Simulation summary

crystal & space group & case & method & remark & energy of formation [eV] \\
\hline
Sc$_{4}$GaAl$_{2}$N$_{7}$ & No. 8 & neutral $\mathrm{V_{Sc}}$ center (site 1 of 4), relative to the pure elements, supercell of 28 atoms & r2SCAN & - & 10.0 \\
MgPt$_{6}$Sn & No. 123 & neutral $\mathrm{Mg_{Sn}}$ center, relative to the pure elements, supercell of 32 atoms & HSE06 & doubtful: it includes the strain energy of another functional's geometry & -0.5 \\